Computed values

crystal, functional, Re(ε) at 633 nm, Im(ε) at 633 nm
cubic Laves phase EuPd2, r2SCAN, 0.11, 21